Computed values

G0W0@ωB97X-D3(BJ)//ωB97X-D3(BJ) run on gaseous SnH(vinyl), name: hydrido(vinyl)tin (remark: not checked against measurements) finished: ionization energy of occupied level 2, counted from the highest, degenerate levels grouped = 10.4 eV, ionization energy of occupied level 3, counted from the highest, degenerate levels grouped = 10.4 eV, ionization energy of occupied level 4, counted from the highest, degenerate levels grouped = 13.7 eV, ionization energy of occupied level 5, counted from the highest, degenerate levels grouped = 15.0 eV, ionization energy of occupied level 6, counted from the highest, degenerate levels grouped = 16.1 eV, ionization energy of occupied level 7, counted from the highest, degenerate levels grouped = 18.9 eV